| formula | space group | method | result |
|---|---|---|---|
| LaCuO2 | C2/m | DFT-r2SCAN | G_Hill 26.44 GPa; Young's modulus (Voigt–Reuss–Hill average) 73.37 GPa; polycrystalline Poisson's ratio ν (Hill average) 0.388; isotropic aggregate VP 5.174 km/s; transverse acoustic velocity vT in polycrystalline form 2.216 km/s; θD^el 284.1 K |
| ordered InSb₀.₇₅P₀.₂₅ | #215 | DFT-PBEsol | G_Hill 21.19 GPa; Young's modulus (Voigt–Reuss–Hill average) 55.29 GPa; highest zone-center phonon frequency of the computed cell 273.8 cm-1; alloy formation enthalpy from the F4̄3m parent compounds InP and InSb 33.18 meV/atom; polycrystalline Poisson's ratio ν (Hill average) 0.305; empirical Vickers hardness estimate 3.199 GPa |
| NaCl-type sodium hydride | - | DFT (LDA) | G_Hill 22.97 GPa; Young's modulus (Voigt–Reuss–Hill average) 53.95 GPa; stiffness matrix element C11 55.81 GPa; stiffness matrix element C12 13.49 GPa; stiffness matrix element C44 24.27 GPa; highest zone-center phonon frequency of the computed cell 870.8 cm-1 |
| In₄BAsP₂Sb₂ | #8 | DFT-PBEsol | G_Hill 30.78 GPa; Young's modulus (Voigt–Reuss–Hill average) 79.06 GPa; highest zone-center phonon frequency of the computed cell 654.1 cm-1; alloy formation enthalpy from the Cm parent compounds In₄BAs₃Sb₂ and In₄BP₃Sb₂ -3.043 meV/atom; polycrystalline Poisson's ratio ν (Hill average) 0.284; empirical Vickers hardness estimate 4.648 GPa |
| NaAuTe (sodium gold telluride) | #216 | DFT-PBEsol | G_Hill 22.18 GPa; Young's modulus (Voigt–Reuss–Hill average) 58.35 GPa; stiffness matrix element C11 75.47 GPa; stiffness matrix element C12 41.34 GPa; stiffness matrix element C44 26.43 GPa; polycrystalline Poisson's ratio ν (Hill average) 0.316 |
| V₂WSi₂ (vanadium tungsten silicide) | #127 | DFT-PBEsol | G_Hill 119.9 GPa; Young's modulus (Voigt–Reuss–Hill average) 305.1 GPa; stiffness matrix element C11 396.9 GPa; stiffness matrix element C12 187.6 GPa; stiffness matrix element C13 145.1 GPa; stiffness matrix element C33 296.9 GPa |
| SrCa₂F₆ (strontium calcium fluoride) | #162 | vdW-DF3-opt2 | G_Hill 22.80 GPa; Young's modulus (Voigt–Reuss–Hill average) 59.91 GPa; stiffness matrix element C11 102.2 GPa; stiffness matrix element C12 51.73 GPa; stiffness matrix element C13 45.79 GPa |
| NaGaS₂ (sodium gallium sulfide) | #140 | PET-OMat-S (machine-learned potential) | G_Hill 12.21 GPa; Young's modulus (Voigt–Reuss–Hill average) 32.24 GPa; stiffness matrix element C11 55.27 GPa; stiffness matrix element C12 20.50 GPa; stiffness matrix element C13 5.18 GPa; stiffness matrix element C33 99.05 GPa |
| Na2Li2ZrO4 | C2/m | PET-OMat-S (machine-learned potential) | G_Hill 49.96 GPa; Young's modulus (Voigt–Reuss–Hill average) 121.2 GPa; polycrystalline Poisson's ratio ν (Hill average) 0.213; isotropic aggregate VP 6.541 km/s; transverse acoustic velocity vT in polycrystalline form 3.949 km/s; θD^el 561.8 K |
| K2AgF5 | P4/mmm | PET-MAD-S 1.6 (machine-learned potential) | G_Hill 4.34 GPa; Young's modulus (Voigt–Reuss–Hill average) 12.27 GPa; stiffness matrix element C11 39.05 GPa; stiffness matrix element C12 7.13 GPa; stiffness matrix element C13 17.67 GPa; stiffness matrix element C33 64.72 GPa |
| CuAgIn₂S₄ (copper silver indium sulfide) | #82 | PET-OMAD-S (machine-learned potential) | G_Hill 16.77 GPa; Young's modulus (Voigt–Reuss–Hill average) 46.42 GPa; highest zone-center phonon frequency of the computed cell 312.6 cm-1; alloy formation enthalpy from the I4̄2d parent compounds CuInS₂ and AgInS₂ 4.773 meV/atom; polycrystalline Poisson's ratio ν (Hill average) 0.384; isotropic aggregate VP 4.245 km/s |
| Co-Ir-Zn compound Co₂IrZn | #123 | SevenNet-0 (machine-learned potential) | G_Hill 34.34 GPa; Young's modulus (Voigt–Reuss–Hill average) 96.27 GPa; stiffness matrix element C11 171.5 GPa; stiffness matrix element C12 158.9 GPa; stiffness matrix element C13 154.8 GPa; stiffness matrix element C33 194.0 GPa |